Mg$_{i}$ in gallium phosphide (in the q = +2 charge state) was studied in DFT (r2SCAN), where its interatomic separation r(Mg-P) for the 4 P atoms closest to Mg equals 2.44 angstrom, its Mg–P bond-stretching force constant (4 nearest P neighbours) equals 5.2 eV/Å², its interatomic separation r(Mg-Ga) for the 6 Ga atoms closest to Mg equals 2.87 angstrom and its Mg–Ga bond-stretching force constant (6 nearest Ga neighbours) equals 2.1 eV/Å².